Calculated properties

[r2SCAN+rVV10] RuO4/Ge(100)-(2×1)-Cl (one Cl bonded to each dimer atom), associative (non-dissociative) adsorption at 0.78 nm⁻² (remark: at best metastable, as a reacted form is lower in r2SCAN+rVV10; a bond of the surface opens): minimum O-Ge distance between adsorbate O and surface Ge = 1.81 Å, largest change in d(Ru–O) from the free to the adsorbed molecule = 0.207 Å